DFT-r2SCAN predicts that Zn5AuCo (P4/mmm) has a plasma frequency ω_p of 5.05 eV, a root-mean-square Fermi velocity of 6.34 ×10⁵ m/s, a ρλ of 14.0 ×10⁻¹⁶ Ω m², a smallest intraband plasma frequency of 3.47 eV, a Drude plasma energy (maximum over directions) of 5.68 eV and a product of resistivity and electron mean free path along the most favourable axis of 11.9 ×10⁻¹⁶ Ω m².